Relaxed structures from a DFT study of PH3 adsorbed on β-Si3N4(0001) with 6.0 Cl and 6.0 NH per nm²

They can include metastable forms and reference structures, such as a clean host or a free molecule. Learned potentials proposed many of the starting structures, and made any amorphous part.

A slab (Cl9H30N60PSi45), relaxed in r2SCAN+rVV10 with the first 60 atoms held:
145
Lattice="13.1581 0 0 -6.5791 11.3953 0 0 0 26" pbc="T T F"
H 10.907 0.976 5
H 6.859 1.361 5
H 1.971 1.461 5
H 4.328 4.775 5
H 0.28 5.159 5
H 8.55 5.26 5
H -2.251 8.573 5
H 6.859 8.957 5
H 1.971 9.058 5
H 4.546 1.866 5.36
H -0.657 2.727 5.36
H 9.268 3.005 5.359
H -2.033 5.664 5.36
H 5.922 6.525 5.36
H 2.689 6.803 5.359
H 4.546 9.463 5.36
H -0.657 10.323 5.36
H -3.89 10.602 5.359
N 8.772 0 6.197
Si 10.487 0.212 6.197
Si 7.731 1.379 6.197
Si 1.52 2.207 6.197
N -0.203 2.392 6.197
N 4.609 2.426 6.197
N 8.752 2.779 6.197
N 2.193 3.798 6.197
Si 3.908 4.011 6.197
Si 1.152 5.177 6.197
Si 8.099 6.006 6.197
N -1.97 6.225 6.197
N 6.376 6.191 6.197
N 2.173 6.577 6.197
N -4.386 7.597 6.197
Si -2.672 7.809 6.197
Si 7.731 8.975 6.197
Si 1.52 9.804 6.197
N -0.203 9.989 6.197
N 4.609 10.023 6.197
N -4.406 10.375 6.197
N 4.386 0 7.649
N 10.985 1.02 7.649
N 1.97 1.372 7.649
N 6.782 1.406 7.649
Si 5.059 1.591 7.649
Si -1.152 2.42 7.649
Si 9.251 3.586 7.649
N -2.193 3.799 7.649
N 4.406 4.818 7.649
N 0.203 5.205 7.649
N 8.549 5.171 7.649
Si -1.52 5.389 7.649
Si 5.427 6.218 7.649
Si 2.672 7.384 7.649
N 4.386 7.597 7.649
N -2.173 8.617 7.649
N 1.97 8.969 7.649
N 6.782 9.003 7.649
Si 5.059 9.188 7.649
Si -1.152 10.017 7.649
Si -3.908 11.183 7.649
N 8.772 0 9.105
Si 10.488 0.205 9.098
Si 7.736 1.384 9.098
Si 1.513 2.209 9.099
N -0.214 2.388 9.097
N 4.618 2.418 9.098
N 8.755 2.789 9.097
N 2.193 3.798 9.104
Si 3.91 4.003 9.099
Si 1.157 5.182 9.098
Si 8.091 6.008 9.098
N -1.962 6.217 9.097
N 6.364 6.187 9.098
N 2.176 6.588 9.098
N -4.386 7.597 9.105
Si -2.669 7.803 9.098
Si 7.736 8.981 9.099
Si 1.512 9.806 9.099
N -0.215 9.986 9.098
N 4.617 10.015 9.098
N -4.404 10.387 9.098
N 8.562 5.182 10.55
N 4.386 0.001 10.647
N 10.969 1.025 10.55
N 1.981 1.383 10.552
N 6.786 1.391 10.551
Si 5.069 1.588 10.559
Si -1.16 2.412 10.556
Si 9.25 3.598 10.555
N -2.192 3.798 10.643
N 4.39 4.823 10.552
N 0.207 5.189 10.55
Si -1.509 5.385 10.555
Si 5.418 6.211 10.558
Si 2.669 7.395 10.558
N 4.385 7.597 10.648
N -2.189 8.621 10.551
N 1.98 8.981 10.552
N 6.786 8.987 10.552
Si 5.07 9.184 10.558
Si -1.161 10.01 10.558
Si -3.91 11.194 10.559
N -0.144 2.394 11.921
N 4.577 2.478 11.925
N 8.727 2.726 11.919
N 6.437 6.189 11.922
N -2.003 6.274 11.919
N 2.141 6.525 11.923
N -0.144 9.993 11.924
N 4.577 10.076 11.923
N -4.433 10.32 11.924
Si 10.465 0.22 11.993
Si 7.738 1.36 11.991
Si 1.535 2.222 11.995
Si 3.885 4.017 11.994
Si 1.156 5.154 11.992
Si 8.116 6.02 11.992
Si -2.694 7.812 11.99
Si 7.736 8.953 11.993
Si 1.534 9.821 11.994
N 8.772 0.001 12.061
N 2.192 3.799 12.059
N 8.771 7.596 12.059
H 4.559 1.944 12.785
H -0.601 2.656 12.785
H 9.183 2.99 12.783
H -2 5.748 12.784
H 5.98 6.453 12.786
H 2.602 6.785 12.786
H 4.578 9.548 12.786
H -0.602 10.262 12.786
H -3.979 10.587 12.789
Cl 10.967 1.098 13.797
Cl 2.047 1.35 13.793
Cl 6.732 1.37 13.796
Cl 4.386 4.898 13.797
Cl 8.625 5.146 13.796
Cl 0.143 5.15 13.796
Cl -2.186 8.679 13.796
Cl 2.04 8.949 13.8
Cl 6.724 8.948 13.797
H -0.663 10.397 16.143
P -1.816 11.196 16.358
H 5.434 0.665 17.261
H -2.302 10.357 17.396

A slab (Cl9H30N60PSi45), relaxed in r2SCAN+rVV10 with the first 60 atoms held:
145
Lattice="13.1581 0 0 -6.5791 11.3953 0 0 0 26" pbc="T T F"
H 10.907 0.976 5
H 6.859 1.361 5
H 1.971 1.461 5
H 4.328 4.775 5
H 0.28 5.159 5
H 8.55 5.26 5
H -2.251 8.573 5
H 6.859 8.957 5
H 1.971 9.058 5
H 4.546 1.866 5.36
H -0.657 2.727 5.36
H 9.268 3.005 5.359
H -2.033 5.664 5.36
H 5.922 6.525 5.36
H 2.689 6.803 5.359
H 4.546 9.463 5.36
H -0.657 10.323 5.36
H -3.89 10.602 5.359
N 8.772 0 6.197
Si 10.487 0.212 6.197
Si 7.731 1.379 6.197
Si 1.52 2.207 6.197
N -0.203 2.392 6.197
N 4.609 2.426 6.197
N 8.752 2.779 6.197
N 2.193 3.798 6.197
Si 3.908 4.011 6.197
Si 1.152 5.177 6.197
Si 8.099 6.006 6.197
N -1.97 6.225 6.197
N 6.376 6.191 6.197
N 2.173 6.577 6.197
N -4.386 7.597 6.197
Si -2.672 7.809 6.197
Si 7.731 8.975 6.197
Si 1.52 9.804 6.197
N -0.203 9.989 6.197
N 4.609 10.023 6.197
N -4.406 10.375 6.197
N 4.386 0 7.649
N 10.985 1.02 7.649
N 1.97 1.372 7.649
N 6.782 1.406 7.649
Si 5.059 1.591 7.649
Si -1.152 2.42 7.649
Si 9.251 3.586 7.649
N -2.193 3.799 7.649
N 4.406 4.818 7.649
N 0.203 5.205 7.649
N 8.549 5.171 7.649
Si -1.52 5.389 7.649
Si 5.427 6.218 7.649
Si 2.672 7.384 7.649
N 4.386 7.597 7.649
N -2.173 8.617 7.649
N 1.97 8.969 7.649
N 6.782 9.003 7.649
Si 5.059 9.188 7.649
Si -1.152 10.017 7.649
Si -3.908 11.183 7.649
N 8.772 0 9.105
Si 10.488 0.205 9.098
Si 7.735 1.384 9.098
Si 1.513 2.209 9.099
N -0.214 2.388 9.097
N 4.618 2.418 9.098
N 8.755 2.789 9.097
N 2.193 3.798 9.104
Si 3.91 4.003 9.099
Si 1.157 5.182 9.098
Si 8.091 6.008 9.098
N -1.962 6.217 9.097
N 6.364 6.187 9.098
N 2.176 6.588 9.098
N -4.386 7.597 9.105
Si -2.67 7.803 9.098
Si 7.736 8.981 9.099
Si 1.512 9.806 9.099
N -0.215 9.985 9.098
N 4.618 10.015 9.098
N -4.403 10.387 9.098
N 0.207 5.189 10.55
N 8.561 5.182 10.55
N 4.386 0.001 10.647
N 10.968 1.025 10.55
N 1.981 1.383 10.551
N 6.786 1.391 10.551
Si 5.069 1.588 10.559
Si -1.161 2.413 10.556
Si 9.249 3.598 10.555
N -2.193 3.798 10.643
N 4.39 4.823 10.552
Si -1.509 5.385 10.555
Si 5.418 6.211 10.558
Si 2.669 7.396 10.558
N 4.386 7.597 10.648
N -2.189 8.621 10.551
N 1.981 8.981 10.552
N 6.786 8.987 10.552
Si 5.07 9.184 10.558
Si -1.161 10.01 10.558
Si -3.91 11.194 10.559
N -0.144 2.395 11.92
N 4.577 2.478 11.925
N 8.726 2.726 11.92
N 6.437 6.19 11.922
N -2.003 6.274 11.919
N 2.141 6.524 11.923
N -0.144 9.992 11.925
N 4.578 10.077 11.923
N -4.433 10.321 11.924
Si 10.465 0.22 11.992
Si 7.738 1.359 11.992
Si 1.534 2.223 11.994
Si 3.885 4.017 11.993
Si 1.155 5.154 11.992
Si 8.116 6.02 11.992
Si -2.694 7.813 11.99
Si 7.737 8.954 11.994
Si 1.535 9.821 11.993
N 8.772 0.001 12.06
N 2.192 3.799 12.059
N -4.386 7.596 12.06
H 4.559 1.945 12.786
H -0.602 2.658 12.784
H 9.183 2.99 12.783
H -2.001 5.748 12.783
H 5.98 6.453 12.786
H 2.602 6.784 12.785
H 4.578 9.549 12.786
H -0.6 10.271 12.784
H -3.982 10.592 12.79
Cl 10.966 1.099 13.797
Cl 2.044 1.351 13.792
Cl 6.729 1.363 13.794
Cl 4.385 4.898 13.797
Cl 8.626 5.146 13.796
Cl 0.143 5.15 13.796
Cl -2.184 8.676 13.798
Cl 2.043 8.947 13.799
Cl 6.725 8.949 13.798
H -0.821 10.453 16.211
P -2.03 11.188 16.311
H -2.695 10.15 17.013
H 4.955 0.451 17.501

A slab (Cl9H30N60PSi45), relaxed in r2SCAN+rVV10 with the first 60 atoms held:
145
Lattice="13.1581 0 0 -6.5791 11.3953 0 0 0 26" pbc="T T F"
H 10.907 0.976 5
H 6.859 1.361 5
H 1.971 1.461 5
H 4.328 4.775 5
H 0.28 5.159 5
H 8.55 5.26 5
H -2.251 8.573 5
H 6.859 8.957 5
H 1.971 9.058 5
H 4.546 1.866 5.36
H -0.657 2.727 5.36
H 9.268 3.005 5.359
H -2.033 5.664 5.36
H 5.922 6.525 5.36
H 2.689 6.803 5.359
H 4.546 9.463 5.36
H -0.657 10.323 5.36
H -3.89 10.602 5.359
N 8.772 0 6.197
Si 10.487 0.212 6.197
Si 7.731 1.379 6.197
Si 1.52 2.207 6.197
N -0.203 2.392 6.197
N 4.609 2.426 6.197
N 8.752 2.779 6.197
N 2.193 3.798 6.197
Si 3.908 4.011 6.197
Si 1.152 5.177 6.197
Si 8.099 6.006 6.197
N -1.97 6.225 6.197
N 6.376 6.191 6.197
N 2.173 6.577 6.197
N -4.386 7.597 6.197
Si -2.672 7.809 6.197
Si 7.731 8.975 6.197
Si 1.52 9.804 6.197
N -0.203 9.989 6.197
N 4.609 10.023 6.197
N -4.406 10.375 6.197
N 4.386 0 7.649
N 10.985 1.02 7.649
N 1.97 1.372 7.649
N 6.782 1.406 7.649
Si 5.059 1.591 7.649
Si -1.152 2.42 7.649
Si 9.251 3.586 7.649
N -2.193 3.799 7.649
N 4.406 4.818 7.649
N 0.203 5.205 7.649
N 8.549 5.171 7.649
Si -1.52 5.389 7.649
Si 5.427 6.218 7.649
Si 2.672 7.384 7.649
N 4.386 7.597 7.649
N -2.173 8.617 7.649
N 1.97 8.969 7.649
N 6.782 9.003 7.649
Si 5.059 9.188 7.649
Si -1.152 10.017 7.649
Si -3.908 11.183 7.649
N 8.772 0 9.105
Si 10.488 0.205 9.098
Si 7.735 1.384 9.099
Si 1.513 2.209 9.098
N -0.214 2.389 9.097
N 4.618 2.418 9.098
N 8.754 2.79 9.097
N 2.193 3.798 9.105
Si 3.91 4.003 9.099
Si 1.157 5.182 9.098
Si 8.091 6.008 9.098
N -1.962 6.217 9.097
N 6.364 6.187 9.098
N 2.176 6.588 9.098
N -4.386 7.597 9.105
Si -2.669 7.802 9.098
Si 7.736 8.981 9.099
Si 1.512 9.806 9.099
N -0.215 9.985 9.098
N 4.618 10.015 9.098
N -4.403 10.387 9.098
N 0.207 5.188 10.55
N 4.386 0 10.647
N 10.969 1.025 10.55
N 1.981 1.383 10.551
N 6.786 1.391 10.551
Si 5.07 1.588 10.559
Si -1.161 2.413 10.555
Si 9.248 3.597 10.556
N -2.194 3.798 10.643
N 4.389 4.823 10.552
N 8.561 5.182 10.55
Si -1.51 5.384 10.555
Si 5.418 6.211 10.558
Si 2.669 7.396 10.558
N 4.386 7.597 10.648
N -2.189 8.621 10.551
N 1.981 8.981 10.552
N 6.787 8.988 10.552
Si 5.07 9.185 10.558
Si -1.16 10.01 10.558
Si -3.909 11.194 10.558
N -0.144 2.396 11.919
N 4.576 2.478 11.924
N 8.724 2.725 11.921
N 6.437 6.191 11.923
N -2.004 6.273 11.919
N 2.141 6.524 11.922
N -0.143 9.991 11.924
N 4.579 10.077 11.923
N -4.432 10.322 11.924
Si 10.464 0.22 11.992
Si 7.735 1.358 11.995
Si 1.534 2.224 11.991
Si 3.885 4.017 11.994
Si 1.155 5.155 11.992
Si 8.116 6.021 11.993
Si -2.692 7.812 11.99
Si 7.738 8.954 11.994
Si 1.536 9.821 11.993
N 8.772 0 12.059
N 2.192 3.799 12.059
N -4.386 7.597 12.061
H 4.579 1.951 12.789
H -0.602 2.657 12.784
H 9.18 2.99 12.785
H -2.003 5.746 12.783
H 5.98 6.454 12.787
H 2.599 6.787 12.786
H 4.574 9.548 12.786
H -0.596 10.275 12.784
H -3.97 10.584 12.786
Cl 10.967 1.1 13.796
Cl 6.724 1.35 13.793
Cl 2.035 1.351 13.795
Cl 4.386 4.897 13.797
Cl 8.625 5.147 13.797
Cl 0.143 5.151 13.796
Cl -2.18 8.677 13.796
Cl 2.048 8.946 13.797
Cl 6.729 8.952 13.8
H -3.764 10.536 16.178
P -2.48 11.112 16.356
H -1.976 9.97 17.031
H 3.73 0.368 17.561

A slab (Cl9H30N60PSi45), relaxed in r2SCAN+rVV10 with the first 60 atoms held:
145
Lattice="13.1581 0 0 -6.5791 11.3953 0 0 0 26" pbc="T T F"
H 10.907 0.976 5
H 6.859 1.361 5
H 1.971 1.461 5
H 4.328 4.775 5
H 0.28 5.159 5
H 8.55 5.26 5
H -2.251 8.573 5
H 6.859 8.957 5
H 1.971 9.058 5
H 4.546 1.866 5.36
H -0.657 2.727 5.36
H 9.268 3.005 5.359
H -2.033 5.664 5.36
H 5.922 6.525 5.36
H 2.689 6.803 5.359
H 4.546 9.463 5.36
H -0.657 10.323 5.36
H -3.89 10.602 5.359
N 8.772 0 6.197
Si 10.487 0.212 6.197
Si 7.731 1.379 6.197
Si 1.52 2.207 6.197
N -0.203 2.392 6.197
N 4.609 2.426 6.197
N 8.752 2.779 6.197
N 2.193 3.798 6.197
Si 3.908 4.011 6.197
Si 1.152 5.177 6.197
Si 8.099 6.006 6.197
N -1.97 6.225 6.197
N 6.376 6.191 6.197
N 2.173 6.577 6.197
N -4.386 7.597 6.197
Si -2.672 7.809 6.197
Si 7.731 8.975 6.197
Si 1.52 9.804 6.197
N -0.203 9.989 6.197
N 4.609 10.023 6.197
N -4.406 10.375 6.197
N 4.386 0 7.649
N 10.985 1.02 7.649
N 1.97 1.372 7.649
N 6.782 1.406 7.649
Si 5.059 1.591 7.649
Si -1.152 2.42 7.649
Si 9.251 3.586 7.649
N -2.193 3.799 7.649
N 4.406 4.818 7.649
N 0.203 5.205 7.649
N 8.549 5.171 7.649
Si -1.52 5.389 7.649
Si 5.427 6.218 7.649
Si 2.672 7.384 7.649
N 4.386 7.597 7.649
N -2.173 8.617 7.649
N 1.97 8.969 7.649
N 6.782 9.003 7.649
Si 5.059 9.188 7.649
Si -1.152 10.017 7.649
Si -3.908 11.183 7.649
N 8.772 0 9.105
Si 10.488 0.205 9.098
Si 7.736 1.384 9.098
Si 1.513 2.209 9.099
N -0.214 2.388 9.098
N 4.617 2.418 9.098
N 8.755 2.789 9.097
N 2.193 3.798 9.105
Si 3.909 4.003 9.098
Si 1.157 5.182 9.098
Si 8.092 6.008 9.098
N -1.962 6.217 9.097
N 6.364 6.187 9.098
N 2.176 6.588 9.098
N -4.386 7.597 9.105
Si -2.669 7.803 9.098
Si 7.736 8.981 9.098
Si 1.512 9.806 9.098
N -0.215 9.986 9.099
N 4.617 10.015 9.098
N -4.404 10.387 9.098
N 8.562 5.181 10.55
N 4.386 0 10.648
N 10.968 1.025 10.551
N 1.982 1.383 10.551
N 6.786 1.39 10.55
Si 5.069 1.587 10.558
Si -1.16 2.413 10.557
Si 9.25 3.597 10.556
N -2.192 3.798 10.646
N 4.389 4.824 10.551
N 0.207 5.188 10.551
Si -1.51 5.386 10.557
Si 5.419 6.211 10.557
Si 2.669 7.395 10.557
N 4.386 7.597 10.648
N -2.19 8.622 10.551
N 1.982 8.981 10.55
N 6.785 8.987 10.551
Si 5.069 9.184 10.557
Si -1.161 10.009 10.56
Si -3.91 11.193 10.558
N -0.142 2.392 11.922
N 4.577 2.48 11.922
N 8.725 2.724 11.92
N 6.437 6.189 11.922
N -2.003 6.277 11.921
N 2.142 6.523 11.922
N -0.142 9.99 11.925
N 4.577 10.077 11.922
N -4.437 10.321 11.923
Si 10.464 0.221 11.993
Si 7.735 1.358 11.993
Si 1.537 2.222 11.994
Si 3.885 4.018 11.993
Si 1.155 5.154 11.992
Si 8.116 6.02 11.992
Si -2.694 7.816 11.994
Si 7.735 8.952 11.993
Si 1.536 9.821 11.991
N 8.771 0.001 12.061
N 2.192 3.799 12.061
N 8.771 7.596 12.059
H 4.574 1.95 12.785
H -0.599 2.658 12.786
H 9.179 2.991 12.784
H -2.003 5.749 12.785
H 5.981 6.455 12.785
H 2.606 6.781 12.784
H 4.581 9.55 12.786
H -0.597 10.252 12.791
H -3.974 10.58 12.785
Cl 10.966 1.097 13.798
Cl 2.048 1.348 13.796
Cl 6.725 1.359 13.794
Cl 4.386 4.898 13.797
Cl 8.626 5.146 13.796
Cl 0.144 5.152 13.797
Cl -2.191 8.694 13.793
Cl 2.052 8.943 13.795
Cl 6.722 8.946 13.796
P -0.087 10.126 16.592
H 1.227 10.659 16.553
H 0.37 8.791 16.741
H -0.213 10.322 17.993
